Computed values

formula	space group	theory	highest polar longitudinal frequency [cm-1]
monoclinic Ca2Mg5Si8O22F2	C2/m	r2SCAN	1177
cubic Au3InTiTe4	P-43m	r²SCAN and r²SCAN+rVV10	264
trigonal In2Ga4O9	P-3c1	r2SCAN	665
tetragonal BaSrAg2S2F2	P4mm	r2SCAN	366
orthorhombic RbFe2S3	Cmcm	r²SCAN and HSE06	415
Ba3Se2S	P-3m1	r²SCAN and r²SCAN+rVV10	235
double perovskite Sr2SmNbO6	-	r2SCAN	690
monoclinic iron(II) chloride	C2/m	r²SCAN+U+rVV10 and HSE06	302
rhombohedral HgAsP	R3m	r²SCAN and r²SCAN+rVV10	428
monoclinic RhV3O9	C2/c	r2SCAN	1005
Gd2NBr3	P-1	r²SCAN+rVV10 and HSE06	601
monoclinic Pd2AuF8	C2/m	r²SCAN and HSE06	603
tetragonal silicon(IV) sulfide	I-42d	r2SCAN	583
rhombohedral KSb(PO4)2	R-3	r2SCAN	1289
AsPO5	C2/c	r2SCAN	1203
orthorhombic Ba2ZnSb2	Ibam	r²SCAN and r²SCAN+rVV10	166